According to r²SCAN, a pair of substitutional aluminum (replacing ruthenium) and interstitial oxygen atoms in ruthenium metal [P6_3/mmc] (96-site supercell, 1.72 Å apart, sharing no host neighbours, O beside 3 Ru) has a shortest O-Ru distance of 1.94 Å.